Computed values

HSE06 predicts that CdTiTeO6 (space group P-31c) has a calculated band gap E$_{g}$ of 3.94 eV.